Computed values

Q: What does r2SCAN+rVV10 give for the (001) facet of PbBi25MnThSe18S3 in P1, triclinic?
A: The adsorption energy of undissociated H2O with the run's XC functional is -0.71 eV.

Q: What does DFT (r2SCAN) give for the (10-14) surface of KInO2 in R-3m?
A: The adsorption energy of undissociated H2O with the run's XC functional is -0.88 eV.

Q: What does DFT (r2SCAN) give for the (101) surface of Nb2O5 in C2/c?
A: The adsorption energy of undissociated H2O with the run's XC functional is -1.02 eV.

Task: estimate the DFT (r2SCAN) result for the (310) facet of YRhMoO6 in Pna21, orthorhombic.
Answer: adsorption energy of undissociated H2O with the run's XC functional -1.57 eV